* rock-salt silver monobromide (Fm-3m, no. 225), pressurized to 2 GPa: GGA-PBE computed lowest direct band-gap energy E_dir 2.659 eV; vs observed: AgBr (phase not stated) at ambient pressure: smallest direct gap 4.44 eV (4.2 K, exciton peak plus binding energy, optical absorption)